First-principles data

At the r2SCAN+rVV10 level, MnAl2Te4 (space group I-4) shows a computed band-gap energy of 1.88 eV. At the DD-r2SCANH with spin-orbit coupling level, CdInPS (space group Pmn2_1) shows a computed band-gap energy of 1.78 eV.